Calculated properties

## LaAuTl2 in I4/mmm
anisotropic Eliashberg theory in PBEsol, with spin-orbit coupling results
anisotropic Migdal–Eliashberg critical temperature Tc with spin–orbit coupling (SOC): 4.5 K